DFT results

Chlorine incorporated on the oxygen sublattice in HgCdO2 [C2/m] (in equilibrium with the phases into which the crystal would decompose) was studied in r2SCAN with HSE06 band edges (remark: further charges may be stable; The perfect crystal gains by a distortion that a defect or a carrier set off in another calculation, so it is probably unstable at 0 K, and these numbers are for the undistorted form), where its formation energy with Fermi level in mid gap equals 1.02 eV.